TiNbO4 (Imm2, #44) was studied in AM05 (remark: doubtful), where its average DOS within approximately ±0.4 eV of the Fermi level equals 0.512 states/eV per atom.